DFT results

When a Si vacancy near the SiO₂ interface on both polar faces of 4H-SiC (model 3) (3.2 Å into the 4H-SiC from interface 1, the Si face, (0001), of 4H-SiC against SiO2, at a site bonded to 4 C) is calculated with TASK (remark: one site in one model; a metastable level in HSE06; the defect moves or rebonds away from this site; the same calculation in HSE06 missed its lab check), the transition level above valence band of 4H-SiC (+1/-1) is 1.13 eV.